DFT results

Formula  Symmetry  Method  Average partial charge on silver by Bader partitioning [e]  Average partial charge on mercury by Bader partitioning [e]  Average partial charge on selenium by Bader partitioning [e]
silver mercury selenide AgHgSe  C2/m  r2SCAN+rVV10  0.24  0.26  -0.50